| Crystal | Symmetry | System | Functional | Remark | Total spin magnetic moment of the cell [Bohr magnetons] | Largest local magnetic moment (spin contribution) [Bohr magnetons] |
|---|---|---|---|---|---|---|
| Al4Te2SeS | Pm, No. 6 | substitutional Sn impurity at the Al site (site 1 of 4), (100) biaxial strain ε∥ = +0.5% (ordered-cell indexing), 6.25% Sn | GGA-PBE | - | 1 | 0.149 |
| MoSe2 | - | substitutional vanadium impurity at the Mo site in a sheet, dopant: V, 14.3% | GGA-PBEsol | doubtful: the moment doesn't fit the electron count, so bands are partly filled on this k-mesh | 0.556 | 0.178 |
| InGa3Te2S2 | P3m1 | neutral Ga vacancy (site 2 of 3), 32-atom cell | LDA | doubtful | 0.000 | 0.000 |
| GaAlO3 | R-3, No. 148 | substitutional Cd impurity at the Ga site, site fraction 1/8 | GGA-PBE | doubtful: a missing or small moment may come from starting with too little spin, or none | 0.000 | 0.000 |
| CuCrS2 | R3m, No. 160 | substitutional Pd impurity at the Cu site, site fraction 1/7 | GGA-PBEsol | - | 20 | 2.779 |
| RbSbF6 | R-3, No. 148 | neutral missing F atom, cell size N_atoms = 24 | GGA-PBEsol | - | 1 | 0.272 |
| Bi2TeSe | P3m1, No. 156 | substitutional I impurity at the Se site (site 1 of 3), site fraction 1/9 | r2SCAN+D4 | doubtful: the moment doesn't fit the electron count, so bands are partly filled on this k-mesh | 0.778 | 0.069 |
| Na3BN2 | P21/c, No. 14 | neutral interstitial B, cell size N_atoms = 24 | r²SCAN | - | 1 | 0.162 |
| Cd5HgS6 | P3m1, No. 156 | substitutional P impurity at the S site (site 1 of 6), site fraction 1/18 | LDA | doubtful | 0.000 | 0.000 |
| CoAl2O4 spinel | - | substitutional Mn impurity at the Co site, site fraction 1/4 | mBJ | - | 2 | 4.462 |
| Ga3AlO6 | R3, No. 146 | neutral missing Ga atom (site 1 of 3), cell size N_atoms = 40 | LDA | - | 3 | 0.500 |
| W2Mo2S5Se3 | P3m1, No. 156 | neutral missing W atom (next to 6 S), cell size N_atoms = 48 | r²SCAN | doubtful: the moment doesn't fit the electron count, so bands are partly filled on this k-mesh | 1.363 | 0.100 |
| SnSi5C6 | P3m1, No. 156 | neutral missing Sn atom, cell size N_atoms = 48 | LDA | doubtful: the moment doesn't fit the electron count, so bands are partly filled on this k-mesh | 1.123 | 0.212 |
| Ge3Si3N8 | R3, No. 146 | neutral missing N atom (next to 2 Ge and 1 Si), cell size N_atoms = 28 | GGA-PBE | - | 1 | 0.120 |
| Sn2GeSi3N8 | C2, No. 5 | substitutional In impurity at the Si site (site 1 of 2), site fraction 1/6 | PW91 | - | 1 | 0.262 |
| Bi6Te5Se | P3m1, No. 156 | neutral missing Bi atom (site 6 of 6), cell size N_atoms = 36 | LDA | doubtful: the moment doesn't fit the electron count, so bands are partly filled on this k-mesh | 0.850 | 0.174 |
| delafossite CuYO2 | R-3m, No. 166 | substitutional Cd impurity at the Cu site, dopant: Cd, 25% | GGA-PBE | - | 0.997 | 0.155 |
| W3MoTe8 | P-6m2, No. 187 | substitutional As impurity at the Te site (site 1 of 4), dopant: As, 12.5% | rev-vdW-DF2 | doubtful: the cells may differ in a second way, such as a distortion that only some of them made, so their differences needn't come from the stated change | 0.000 | 0.000 |
| wurtzite MgTe | P63mc | Cu substituting for Mg, 1 in 18 | GGA-PBE | - | 0.941 | 0.218 |
| CdZnO2 | R3m, No. 160 | neutral missing Cd atom, cell size N_atoms = 28 | GGA-PBEsol | - | 1.901 | 0.258 |
| Zn2SSe | P-4m2, No. 115 | neutral missing Zn atom, cell size N_atoms = 32 | GGA-PBEsol | doubtful: the moment doesn't fit the electron count, so bands are partly filled on this k-mesh | 0.883 | 0.096 |
| 2H-LiNbS2 | - | neutral missing Nb atom, cell size N_atoms = 32 | LDA | doubtful | 0.124 | 0.021 |
| Y2Sc3AlN6 | P3m1, No. 156 | substitutional Ba impurity at the Y site (site 2 of 2), dopant: Ba, 16.7% | LDA | doubtful | 0.271 | 0.029 |
| HfSiO4 | F-43m | Ag substituting for Si, 1 in 4 | GGA-PBEsol | - | 1 | 0.156 |
| BaSrTi2O6 | Cm, No. 8 | substitutional Fe impurity at the Ti site (site 1 of 2), site fraction 1/6 | LAK | - | 4 | 3.476 |
| Be4Se3S | P-43m, No. 215 | substitutional Br impurity at the S site, site fraction 1/4 | HSE03 | doubtful | 0.250 | 0.014 |
| Al2TeSe | - | substitutional Sb impurity at the Se site in a sheet, site fraction 1/9 | GGA-PBEsol | - | 1 | 0.190 |
| LuGaO3 | P3m1, No. 156 | substitutional Zr impurity at the Lu site, (0001) biaxial strain ε∥ = -3.6% (ordered-cell indexing), 14.3% Zr | GGA-PBEsol | doubtful | 0.331 | 0.017 |
| ScInN2 | P3m1 | neutral N interstitial, 36-atom cell | GGA-PBEsol | - | 1 | 0.241 |
| HfZrO4 | Pc, No. 7 | substitutional F impurity at the O site (site 4 of 4), dopant: F, 12.5% | GGA-PBE | doubtful: the run may have ended in a false, metastable or unconverged electronic or spin state | 0.000 | 0.000 |
| LiPF6 | R-3, No. 148 | substitutional Sn impurity at the P site, +3% biaxial strain in the (0001) plane (indexed on the ordered cell), 1 in 4 | GGA-PBE | - | 1.001 | 0.081 |
| InAl2GaO6 | R3 | neutral Ga vacancy, 40-atom cell | GGA-PBE | - | 3 | 0.364 |